1. In2ScCa in #225: r2SCAN meta-GGA density of electronic states at εF 0.50 per eV per atom
2. YbB2O4Cl in #2: HSE06 hybrid DFT calculated minimum direct band gap 3.02 eV
3. Ru4Zr5Sc in #123: r2SCAN meta-GGA CIELAB lightness L* 78, colour parameter a* 0.00, b* (CIELAB color) 4, CIELAB chroma C* 4
4. Mn2RhIr in I4/mmm: r2SCAN meta-GGA CIELAB lightness L* 84, colour parameter a* -1, b* (CIELAB color) -4, CIELAB chroma C* 4